DFT results

crystal  symmetry  case  functional  remark  result
IrSi  Pnma  free-standing 1.25 nm thick (101) film, 18 atomic layers, both faces Ir-terminated and cut 0.21 Å above the next Si layer  RPBE on rescaled r²SCAN geometries  not checked against measurements  excess energy with respect to bulk at 0 K 0.287 eV/atom; surface excess energy based on nominal area at 0 K 1.99 J/m2
ZrN  Fm-3m  free-standing 0.45 nm diameter [100] nanowire, 6 atoms per repeat, as Zr3N3  r²SCAN  not checked against measurements; magnetic here, unlike the bulk, perhaps spuriously  excess energy with respect to bulk at 0 K 1.615 eV/atom; surface excess energy based on nominal area at 0 K 2.41 J/m2
HfN  Fm-3m  free-standing 1.8 nm thick (100) film, 8 atomic layers  r²SCAN  not checked against measurements  excess energy with respect to bulk at 0 K 0.130 eV/atom; surface excess energy based on nominal area at 0 K 1.65 J/m2
TaSi2 (tantalum silicide)  P6222, #180  freestanding 1.09-nm-thick (0001)-oriented thin film, thickness of 5 atomic planes  RPBE on rescaled r²SCAN geometries  not checked against measurements  excess energy with respect to bulk at 0 K 0.370 eV/atom; surface excess energy based on nominal area at 0 K 2.20 J/m2
intermetallic ScAl  Pm-3m, #221  freestanding 0.24-nm-thick (110)-oriented thin film, thickness of 1 atomic plane  r²SCAN  not checked against measurements; the relaxation wasn't fully converged; magnetic here, unlike the bulk, perhaps spuriously  excess energy with respect to bulk at 0 K 1.398 eV/atom; surface excess energy based on nominal area at 0 K 1.39 J/m2
Ir  Fm-3m, #225  free-standing [110] NW (diameter 2.15 nm), 69 atoms per period  PBEsol on rescaled r²SCAN geometries  not checked against measurements  excess energy with respect to bulk at 0 K 0.510 eV/atom; surface excess energy based on nominal area at 0 K 3.10 J/m2
Pd2Si  P-62m  free-standing 0.87 nm diameter [2-1-10] nanowire, 27 atoms per repeat, as Pd18Si9  PBEsol on rescaled r²SCAN geometries  not checked against measurements; partly reconstructed from the ideal cut  excess energy with respect to bulk at 0 K 0.757 eV/atom; surface excess energy based on nominal area at 0 K 1.88 J/m2
RhSi (rhodium silicide)  P213, #198  free-standing [100] NW (diameter 1.69 nm), 82 atoms per unit cell, composition Rh41Si41  r²SCAN  not checked against measurements; partly reconstructed from the ideal cut  excess energy with respect to bulk at 0 K 0.337 eV/atom; surface excess energy based on nominal area at 0 K 1.78 J/m2
Pt2Si  I4/mmm  free-standing 3.08 nm thick (001) film, 21 atomic layers, both faces Si-terminated  PBEsol on rescaled r²SCAN geometries  not checked against measurements  formation energy per atom relative to the bulk compound at 0 K (chemical potential of excess atoms taken from silicon in the diamond structure) 0.069 eV/atom; 0 K surface excess energy per nominal area with a diamond-cubic silicon reservoir for off-stoichiometric atoms 1.11 J/m2